| formula | symmetry | functional | DMC correction to the cohesive energy [eV atom⁻¹] |
|---|---|---|---|
| Mg3BN3 | P6_3/mmc | diffusion Monte Carlo on cohesion (with LDA's fixed nodes, against r2SCAN+rVV10) | -0.14 |
| cubic perovskite SrSiO3 | - | diffusion Monte Carlo on cohesion (with LDA's fixed nodes, against r2SCAN) | -0.02 |